Calculated properties

rev-vdW-DF2 gives the band of the bend of OH bonded to Si (mixed with the symmetric Si-O stretch of OH bonded to Si; the 6th highest in wavenumber of 6 such; one mode per cell) at the reacting site before the step Si-O-H* + HfCl4 → Si-O-HfCl3* + HCl (earlier: SiCl4 binds at O-H and loses Cl as HCl, then H2O replaces the grafted group's Cl with OH, releasing HCl (three times)) on Q³ α-cristobalite SiO2(101) surface (4.9 SiOH nm⁻²) (computational cell 1.6 nm² in area) (remark: not checked against measurements) an infrared intensity (per cell, field normal to the surface) of 53 km/mol.

r2SCAN+rVV10 predicts that a loss peak (mostly the O-H stretch of hydrogen-bonded OH bonded to two Zr) in the infrared difference spectrum (after less before, reacting groups only, field normal to the surface, 20 cm-1 line width) of the step O-H* + MoO2Cl2 → O-MoO2Cl* + HCl on hydroxylated monoclinic ZrO2(001), with 7.5 bridging OH per nm² (1.1 nm² cell) (remark: such values missed their lab check in r2SCAN+rVV10; the product may have lower forms) has a harmonic wavenumber of 3541 cm-1.

r²SCAN gives Ge on the Al site paired with Y on the Al site in sapphire (aluminum(III) oxide) (charge +1, atom: Ge with 6 O at 1.87 to 1.94 Å, part of the defect) a Bader charge of Ge (ground state) of 2.52 e.

r²SCAN gives the 24 Zn atoms in a-InZnO (In:Zn = 2:1) (pristine, quenched model 4) (remark: such values missed their lab check; a learned potential made the glass) a mean size of the quadrupole coupling C_Q of ⁶⁷Zn (over all) of 19.6 MHz, a mean size of the quadrupole coupling C_Q of ⁶⁷Zn (over the 16 bonded to 4 O) of 18.9 MHz and a mean size of the quadrupole coupling C_Q of ⁶⁷Zn (over the 8 bonded to 5 O) of 20.9 MHz.